{"compound": "Zn8S5Se3", "space_group": "P3m1, No. 156", "method": "PET-OMat-S (machine-learned potential)", "formation energy from the elements [eV atom⁻¹]": -0.77}
{"compound": "3C-carborundum", "system": "uniaxial strain ε = -1.5% along [001]", "method": "DFT (LDA)", "harmonic mean of the directional hole effective masses [m₀]": 0.498, "experiment": "unstrained SiC (3C, F-43m): hole mass 0.45 m_e"}
{"compound": "Mn2BiAsO6", "space_group": "Cmc2_1, No. 36", "method": "DFT (r2SCAN)", "highest spin moment of any atom [μB]": 4.530}
{"compound": "Zr3Si3N8", "space_group": "R3, No. 146", "method": "DFT-PBEsol", "theoretical minimum vertical band gap [eV]": 2.325}